α-cristobalite SiO2(101) slab with 4.9 single Si–OH groups per square nanometer of surface, reaction O-SiH3* + O → O-SiH2* + OH (hydrogen abstraction by a radical; following O-H* + SiH3(NiPr2) → O-SiH3* + HNiPr2; the grafted Si is bonded to one O of the surface), calculated in a cell of 1.63 square nanometers by RPBE//r2SCAN+rVV10 (remark: not checked against measurements; no saddle was found) -> overall energy barrier including desorption (largest rise from any state to a subsequent one) 0.25 eV
bare monoclinic ZrO2(001) slab, etch step *OH + *OH → *O + H2O(g) (H2O forming from OH and a neighbouring OH; once the site has reacted with 2 HF), computational cell spanning 1.07 nm² in the surface plane by RPBE//r2SCAN+rVV10 (remark: not checked against measurements; a better way to the gas may need less; the initial surface may have a lower form; the surface is metastable, as it has a lower form) -> overall energy barrier (largest increase from any state to a subsequent one, including desorption) 1.54 eV
inward migration of F at the N-terminated (10-11) surface of ε-TaN, initial state: most stable surface site, final state: most stable subsurface site down to 2.15 Å, moving atom: the most weakly adsorbed of 4 F per cell (4.8 nm⁻²), others remain adsorbed by r2SCAN+rVV10 on rescaled rev-vdW-DF2 geometries (remark: not checked against measurements; the saddle leads to a state with a displaced host atom) -> overall classical barrier height (ZPE excluded) 4.70 eV
inward hopping of H at the Mo (111) facet, 1.9 hydrogen atoms nm⁻², surface to subsurface (depth ≤ 2.15 Å), most stable site in each region by RPBE on rescaled rev-vdW-DF2 geometries (remark: the same calculation in rev-vdW-DF2 missed its lab check; run without spin, though it may be magnetic) -> overall classical barrier height (ZPE excluded) 1.47 eV
hydroxylated bixbyite In2O3(111), with 3.4 bridging OH per nm², reaction OH* + AcOH → OAc* + H2O (surface group's replacement), 1.78 nm² cell by ωB97M-V//r2SCAN+rVV10 (remark: not checked against measurements; no saddle was found; the barrier from the intact adsorbed state is unknown; the product isn't quite the equation's) -> overall energy barrier including desorption (largest rise from any state to a later one) 0.75 eV
inward hopping of B at the W (100) facet, 1.2 B nm⁻², initial state: lowest-energy site ≤ 2.15 Å deep, final state: lowest-energy site 2.15–4.3 Å deep by r2SCAN+rVV10 on rescaled rev-vdW-DF2 geometries (remark: not checked against measurements; a host atom moved far off its site; a lower route may have been missed) -> overall classical barrier height (ZPE excluded) 3.59 eV
Ge(100)-(2×1), with one H on each dimer atom, reaction Ge-H* + SiH(NMe2)3 → Ge-SiH(NMe2)2* + HNMe2 (ligand exchange on a hydrogen-ended surface), 1.28 nm² cell by HSE06-D3(BJ)//r2SCAN+rVV10 (remark: not checked against measurements; includes a rearrangement after desorption) -> overall energy barrier including desorption (largest rise from any state to a later one) 0.74 eV
bare RuO2(110), etch step *Ru + *OH + HBr(g) → *Ru-Br + H2O(g) (HBr turning OH into H2O; once the site has reacted with 1 HBr), 1.18 nm² cell by RPBE//r2SCAN+rVV10 (remark: not checked against measurements; a better way to the gas may need less; its electronic state is in doubt; no saddle was found; r2SCAN+rVV10's magnetism here may be an artefact) -> overall barrier including desorption (largest rise from any state to a later one) 1.38 eV
near-surface diffusion of B away from the bulk in Al/Ru-terminated RuAl(110), 1.3 B atoms/nm², from the lowest-energy site at a depth of 2.15–4.3 Å to the lowest-energy site within 2.15 Å below the surface by BEEF-vdW on rescaled rev-vdW-DF2 geometries (remark: not checked against measurements) -> overall classical barrier height (ZPE excluded) 0.91 eV
β-Si3N4(0001) with 6.0 NH2 and 6.0 NH per nm², reaction N-SiH2(NHtBu)* + H → N-SiH2* + tBuNH2 (ligand's removal by a hydrogen atom; following N-H* + SiH2(NHtBu)2 → N-SiH2(NHtBu)* + tBuNH2; the grafted Si is bonded to one NH of the surface), 1.50 nm² cell by r2SCAN+rVV10 (remark: not checked against measurements; includes a rearrangement after desorption; the saddle covers only part of the step) -> overall energy barrier including desorption (largest rise from any state to a subsequent one) 0.44 eV
InF3(01-12), ligand transfer F* + BCl3 → Cl* + BFCl2, which hands Cl to a top In atom (originally bonded to 6 F), simulation cell with a 1.17 nm² cross-section parallel to the surface by HSE06-D3(BJ)//r2SCAN+rVV10 (remark: r2SCAN+rVV10 missed its lab check on barriers; a lower path may exist; a more strongly bound state lies off this path; the saddle may be that of another motion) -> overall barrier including desorption (largest rise from any state to a later one) 0.28 eV
near-surface F diffusion into the Si-terminated PtSi(011) slab, in the b < a < c setting, the least strongly adsorbed atom of 10.1 F atoms/nm² (8 atoms/cell), the others still on the surface, from the most stable adsorbed site to the most stable site in the top 2.37 Å by BEEF-vdW on rescaled rev-vdW-DF2 geometries (remark: not checked against measurements; the layer reconstructs the surface, and other reconstructions may be lower; metastable, as a structure with a displaced host atom lies lower; the saddle leads to a state with a displaced host atom; the saddle leads to a state with another adatom moved) -> overall classical barrier height (ZPE excluded) 3.04 eV
ZnF2(110), ligand transfer F* + SOCl2 → Cl* + SOFCl, which hands Cl to a top Zn atom (originally bonded to 5 F), simulation cell with a 1.65 nm² cross-section parallel to the surface by ωB97M-V//r2SCAN+rVV10 (remark: r2SCAN+rVV10 missed its lab check on barriers; a lower path may exist; a more strongly bound state lies off this path) -> overall barrier including desorption (largest rise from any state to a later one) 0.84 eV
hydroxylated monoclinic HfO2(-111) with 2.3 terminal and 2.3 bridging OH/nm², reaction O-H* + W(NtBu)2(NMe2)2 → O-W(NtBu)2(NMe2)* + HNMe2 (first ligand exchange), cell cross-section 1.31 nm² parallel to the surface by RPBE//r2SCAN+rVV10 (remark: r2SCAN+rVV10 missed its lab check on barriers; a lower path may exist; the path ends above the lowest product, and the step's own rise may be far lower) -> overall energy barrier including desorption (largest rise from any state to a later one) 2.17 eV
outward diffusion of O at the Sc-terminated ScSi(010) surface, axes c < a < b, 1.7 O atoms/nm², from its most stable site up to 2.15 Å deep to that on the surface by rev-vdW-DF2 (remark: not checked against measurements; run without spin, though it may be magnetic) -> overall classical barrier height (ZPE excluded) 1.34 eV, ΔE_ZPE (transition state minus initial state) -0.02 eV, preexponential factor A at 300 °C 6.5e+12 s⁻¹
hydroxylated (111) surface of bixbyite-type Y2O3, bearing 3.1 bridging OH groups per square nanometre, reaction O-Y(MeCp)2* + H2O → O-Y(MeCp)(OH)* + MeCpH (co-reactant's ligand exchange; following O-H* + Y(MeCp)3 → O-Y(MeCp)2* + MeCpH; the grafted Y is bonded to one O and one OH of the surface), cell cross-section 1.94 nm² parallel to the surface by ωB97M-V//r2SCAN+rVV10 (remark: r2SCAN+rVV10 missed its lab check on barriers; the barrier may be largely the molecule's release from another site; the path ends above the lowest product, and the step's own rise may be far lower) -> overall energy barrier including desorption (largest rise from any state to a later one) 1.48 eV
inward diffusion of O at the Si/Ti-terminated Ti5Si3(0001) surface, 2.1 O atoms/nm², from its most stable site up to 2.15 Å deep to that 2.15 to 4.3 Å deep by rev-vdW-DF2 (remark: not checked against measurements) -> overall classical barrier height (ZPE excluded) 2.64 eV, ΔE_ZPE (transition state minus initial state) -0.01 eV, preexponential factor A at 300 °C 5.9e+12 s⁻¹
F out-diffusion at Si-terminated IrSi(011), lattice setting b < a < c, most weakly held atom of the F overlayer at 5.1 × 10¹⁴ atoms/cm² (4 per cell), the remaining atoms left on the surface, initial state the most stable site at depth 2.15–4.3 Å, final state the most stable site at depth ≤ 2.15 Å by BEEF-vdW on rescaled rev-vdW-DF2 geometries (remark: not checked against measurements; a whole plane shifted sideways, so it may depend on the slab's size) -> overall classical barrier height (ZPE excluded) 0.65 eV
C in-diffusion at the ferromagnetic Co(0001) surface, 2.1 carbon atoms nm⁻², surface to subsurface (depth ≤ 2.15 Å), most stable site in each region by r2SCAN+rVV10 on rescaled rev-vdW-DF2 geometries (remark: the same calculation in rev-vdW-DF2 missed its lab check) -> overall classical barrier height (ZPE excluded) 1.32 eV
near-surface diffusion of F away from the bulk in Si/Ti-terminated TiSi(210), axes b < c < a, the most weakly bound atom of an adsorbed layer of 5.1 F atoms/nm² (5 per cell), with the others left on the surface, from its most stable site up to 2.15 Å deep to that on the surface by r2SCAN+rVV10 on rescaled rev-vdW-DF2 geometries (remark: not checked against measurements) -> overall classical barrier height (ZPE excluded) 0.43 eV
MgF2(110), ligand transfer F* + GeCl4 → Cl* + GeFCl3, which hands Cl to a top Mg atom (originally bonded to 5 F), simulation cell with a 1.58 nm² cross-section parallel to the surface by r2SCAN+rVV10 (remark: this method missed its lab check on barriers; the ligand ends on another atom; the products lie above the transition state; the saddle covers only part of the step) -> overall barrier including desorption (largest rise from any state to a later one) 1.19 eV
F-terminated β-Ga2O3(010) (11.6 F/nm²), ligand transfer F* + SiF3Cl → Cl* + SiF4, which hands Cl to a top Ga atom (originally bonded to 3 F and 2 O), simulation cell with a 1.37 nm² cross-section parallel to the surface by RPBE//r2SCAN+rVV10 (remark: r2SCAN+rVV10 missed its lab check on barriers; a more strongly bound state lies off this path; includes a rearrangement after desorption; the barrier may be largely the molecule's release from another site; the surface is metastable, as it has a lower form) -> overall barrier including desorption (largest rise from any state to a later one) 0.96 eV
a-Al2O3 (7.2 F/nm²), etch step *AlF2 + *O + HF(g) + HF(g) → *AlF2-F + *O-H + HF(g) (HF splitting its H-F bond over AlF2 and O, with a second HF as the proton's relay), initial bond lengths of the site's one Al: Al–F 1.65 and 1.72 Å, Al–O 1.79 and 1.82 Å, 1.11 nm² surface cell by HSE06-D3(BJ)//r2SCAN+rVV10 (remark: not checked against measurements; a better way to the gas may need less; a higher saddle may lie on the way; a lower path may exist; one patch of a glass that a learned potential made; one site of one small amorphous model; the barrier may be largely the molecule's release from another site; the surface is metastable, as it has a lower form) -> overall energy barrier (largest increase from any state to a subsequent one, including desorption) 1.42 eV
inward diffusion of C at the Si/Ti-terminated C54-TiSi2(131) surface, axes a < b < c, 1.4 C atoms/nm², from its most stable site up to 2.15 Å deep to that 2.15 to 4.3 Å deep by rev-vdW-DF2 (remark: not checked against measurements; a host atom moved far off its site) -> overall classical barrier height (ZPE excluded) 1.49 eV, ΔE_ZPE (transition state minus initial state) -0.02 eV, preexponential factor A at 300 °C 6.6e+12 s⁻¹